compound; space group; method; computed band gap with SOC [eV]; density [g cm⁻³]; energy above the convex hull of competing phases [meV atom⁻¹]
Hf7Sn8SiO32; Fmmm; r2SCANh; 3.97; 7.94; 70
Ag40Sb7BS32; Cm; r2SCANh; 1.57; 6.07; 12